Calculations on a normal near-interfacial Ge-Ge bond in a nitrided-GeO$_{2}$-on-Ge structure ((001) orientation) (1.1 Å into the Ge from interface 2, total charge 0, reaction: among the atoms of Ge-Ge + H2O, a step that breaks Ge-Ge and O-H and forms Ge-H and Ge-H) with RPBE (remark: one path at one site in one model; a more direct path may be much lower; not checked against measurements) yield an activation energy of the forward reaction of 2.04 eV and an energy of the transition state relative to the final state of 1.07 eV.
Calculations on inward diffusion of H at the Si-terminated MnP-type RhSi(011) surface (axes b < a < c, 1.3 H atoms/nm², from its most stable site on the surface to that up to 2.15 Å deep, no tunneling) with RPBE + harmonic transition-state theory on rescaled rev-vdW-DF2 geometries and vibrations (remark: not checked against measurements) yield a lg(k/s⁻¹) at 200 °C of 2.0, a lg(k/s⁻¹) at 300 °C of 3.9 and a lg(k/s⁻¹) at 400 °C of 5.3.
Calculations on the boron-hydrogen pair (B$_{\mathrm{Si}}$–H$_{\mathrm{i}}$) in low quartz (silicon(IV) oxide) (charge +1, spin 1/2, about C1 symmetry, nucleus: Si with 4 O at 1.59 to 1.71 Å, 1.71 Å from the atom with the most spin) with DD-PBE0 on HSE06 geometries (remark: HSE06, which gave the structure, may spread the hole too far; the isotropic part lacks core polarization) yield an isotropic hyperfine interaction with the ²⁹Si nucleus of 23.1 MHz and a ²⁹Si dipolar hyperfine coupling T (A∥ = a$_{iso}$ + 2T) of -0.50 MHz.
Calculations on the Si PKA in elemental silicon [Fd$\bar{3}$m] (bonded to 4 Si, 144-atom cell at 0 K, kicked along [-0.6 1 -0.49], 18° from pointing at a bonded neighbour, on a line that passes 0.7 Å from the Si atom 2.2 Å ahead) with r2SCAN molecular dynamics yield a greatest distance of the primary recoil atom from its original site for an initial kinetic energy of 6.91 eV of 0.84 Å, a greatest distance of the primary recoil atom from its original site for an initial kinetic energy of 8.29 eV of 0.92 Å, a greatest distance of the primary recoil atom from its original site for an initial kinetic energy of 9.95 eV of 1.02 Å, a greatest distance of the primary recoil atom from its original site for an initial kinetic energy of 11.9 eV of 1.16 Å, a greatest distance of the primary recoil atom from its original site for an initial kinetic energy of 13.1 eV of 1.26 Å and a greatest distance of the primary recoil atom from its original site for an initial kinetic energy of 14.3 eV of 1.39 Å.
With r2SCAN on HSE06 geometries, we obtain for an iron-on-gallium substitution (FeGa) in indium gallium zinc oxide [P2/m] (Ga and Zn ordered in rows, charge 0, spin 5/2, about Cs symmetry, nucleus: O with 1 Fe at 1.97 Å and 3 In at 2.20 to 2.23 Å, 1.97 Å from the atom with the most spin) a C$_{Q}$(¹⁷O) of -0.49 MHz and a Voronoi atomic spin population ρ of 0.139 electrons.
With LAK + Boltzmann transport with a constant relaxation time, we obtain for B2 Rh5 Sc3 [P4/mbm] (r2SCAN structure) (remark: the same calculation in r2SCAN missed its lab check on Hall coefficients for a constant mean free path; so anisotropic that a polycrystal's value can lie far from the mean) a normal Hall coefficient at 295 K (low field along a, negative for n-type conduction) of 5.04 ×10⁻¹⁰ m³/C, an ordinary part of the weak-field Hall coefficient at 295 K for H//c (R$_{H}$ < 0 if electron-like) of 12.1 ×10⁻¹⁰ m³/C and a low-field ordinary Hall constant at 295 K, averaged over field directions (positive if hole-like) of 7.40 ×10⁻¹⁰ m³/C.
With HSE06 on r2SCAN geometries, we obtain for an O atom (bonded to 1 In and 2 Ga; 3.16 Å from the defect) at an O vacancy (charge 0; the missing O was bonded to 2 In and 2 Ga; nearest metals In at 2.0 Å, In at 2.0 Å, Ga at 2.1 Å, Ga at 2.5 Å and Ga at 3.1 Å) in amorphous In-Ga oxide (In:Ga = 1:5) (remark: such values missed their lab check; a learned potential made the glass) a ¹⁷O quadrupolar coupling constant C_Q of 6.00 MHz.
Calculations on Cu on Ga's site in wurtzite GaN [P63mc] (charge 0, spin 1, about Cs symmetry, nucleus: Ga with 4 N at 1.91 to 1.95 Å, 3.22 Å from the atom with the most spin, mean of 2 alike) with PBEsol on HSE06 geometries yield a ⁶⁹Ga quadrupolar coupling constant C$_{Q}$ of -6.88 MHz and a Voronoi atomic spin population ρ of 0.000 electrons.